Computed values

We ran r²SCAN on substitutional B at the C site near the interface between SiO2 and the polar faces of 4H-SiC (4H-SiC(0001) Si-face/SiO2, interface no. 1, 1.3 Å on the semiconductor side) (remark: one site in one model; one charge is only metastable; includes a wider rearrangement of the stack; the same calculation in HSE06 missed its lab check) and found that its +1/0 CTL referenced to the 4H-SiC VBM is -1.42 eV.

We ran HISS on an undercoordinated C site (three Si neighbors, one dangling bond) to which F has been added near the boundary between Al2O3 and 4H-SiC(0001) (4H-SiC(000-1) C-face/Al2O3, interface no. 2, 1.0 Å on the semiconductor side) (remark: one site in one model; a metastable level in HSE06; a lower structure may be missing; the passivant doesn't stay bonded at the defect; the defect moves or rebonds away from this site; involves a charge that breaks a bond of the interface's own; the carrier is trapped on other atoms nearby; its depth differs with its charge; the same calculation in HSE06 missed its lab check) and found that its -1/-2 CTL referenced to the 4H-SiC VBM is 1.61 eV.